Task: estimate the PBEsol result for Si_Al in Ti₅Al₂C₃ (R3̄m) (1 in every 8 substituted).
Answer: ΔE_sub -0.6 eV

Task: estimate the vdW-DF-C09 result for the V₁₁Ir(001) surface (Immm) (12.5 Å thin film) (remark: doubtful: it includes the strain energy of another functional's geometry).
Answer: surface energy σ 3.3 J/m2

Task: estimate the TPSSh result for t-zirconium(IV) oxide.
Answer: computed largest energy gap near the Fermi level 5.118 eV and computed occupied-unoccupied gap 5.118 eV
As measured, it has a band gap of 5.8 eV (tetragonal).

Q: What does BEEF-vdW give for the (100) surface of Pd8Al2Sb (C2/m) (6.6 Å film)?
A: The E_vac − EF is 4.7 eV.

Task: estimate the r2SCAN result for Ti_Hf in HfIrAl₅ (P4/mmm) (1 in every 4 substituted).
Answer: ΔE_sub 0.2 eV

Q: What does HSE06 give for NbV₂W₉ (Immm) (remark: doubtful: the average over energy may be far from the value at the Fermi level itself, and can even change the other way)?
A: The D(E) averaged from about 0.4 eV below to about 0.4 eV above EF is 0.348 states/eV per atom.

Q: What does r²SCAN+SOC give for Te_P in Hg₂SnSiP₄ (I4̄) (1 in every 16 substituted) (remark: doubtful: it includes the strain energy of another functional's geometry)?
A: The ΔE_sub is 1.0 eV.

Q: What does r2SCAN give for CdI₃ (C2)?
A: The a-axis lattice constant is 13.12 Å, the unit-cell parameter b is 6.922 Å and the c is 9.382 Å.

Task: estimate the LDA result for the Ta₂RuFe₃(101̄0) surface (P6₃/mmc) (12.4 Å thin film).
Answer: computed band-gap energy 0.0 eV

Q: What does optB88-vdW give for neutral V_Au in TiAuAl₂ (P4/mmm) (32-atom supercell, referenced to the pure elements) (remark: doubtful: it includes the strain energy of another functional's geometry)?
A: The defect formation energy is 2.3 eV.

Task: estimate the r²SCAN+D3(BJ)-ATM result for the (11-20) surface of Hg2ZnTe3 (P3m1) (6.7 Å film).
Answer: surface energy σ 0.3 J/m2

Task: estimate the PBEsol result for N_C in Zr₂TiC (P6̄m2) (1 in every 8 substituted).
Answer: ΔE_sub -2.1 eV